{"formula": "vapor-phase oxidative addition (OA) step Ru(CO)4 + HBr → RuHBr(CO)4", "xc": "ωB97X-D3(BJ)", "Br-H distance (broken bond, in the product) [Å]": 2.93, "Br-H Mayer bond order (broken bond, in the product)": 0.00, "Ru-Br distance (new bond in the product) [Å]": 2.53, "Ru-Br Mayer bond order (new bond in the product)": 0.79, "Ru-H distance (new bond in the product) [Å]": 1.61, "Ru-H Mayer bond order (new bond in the product)": 0.84}
{"formula": "gas-phase adduct of Ru(C6H6) with HBr preceding oxidative addition to form RuH(C6H6)Br", "case": "multiplicity = 3", "xc": "ωB97X-D3(BJ)", "Br-H distance (bond that the reaction breaks) [Å]": 1.43, "Br-H Mayer bond order (bond that the reaction breaks)": 0.94, "Ru-Br distance (bond that the reaction forms) [Å]": 2.55, "Ru-Br Mayer bond order (bond that the reaction forms)": 0.43, "Ru-H distance (bond that the reaction forms) [Å]": 3.29, "Ru-H Mayer bond order (bond that the reaction forms)": 0.00}